{"formula": "hexagonal lanthanum(III) oxide", "case": "Fe incorporated on the La sublattice, charge +2, spin 7/2, about Cs symmetry, nucleus: La with 8 O at 2.35 to 2.85 Å, 4.2 Å from the atom with the most spin", "xc": "HSE06", "remark": "hardly checked against measurements for such a metal; the isotropic part lacks core polarization", "isotropic ¹³⁹La hyperfine coupling a [MHz]": -3.47, "axial ¹³⁹La hyperfine coupling b (A∥ = a + 2b) [MHz]": -0.11}